* ordered AlP0.6As0.4 (C2), neutral P vacancy defect (VP) (site 2 of 2), 30 atoms/cell: DD-r²SCANH theoretical energy gap between occupied and unoccupied states 1.071 eV, total magnetization of the cell 1 μB, largest atomic spin magnetic moment 0.058 μB
* InGaTe (P3m1), (11-20) surface, 6.2 Å film: r²SCAN E_surf 0.3 J/m^2
* (110) ordered PbSe0.75Te0.25 surface (P4/mmm), 6.2 Å thick film: r²SCAN E_surf 0.1 J/m^2
* (010) Fe3B surface (Pnma), 9.8 Å thick film: GGA-PBEsol E_surf 3.4 J/m^2